{"compound": "WSSe", "space_group": "R3m", "method": "PBE+D3(BJ)", "volume per atom [Å³/atom]": 18.5}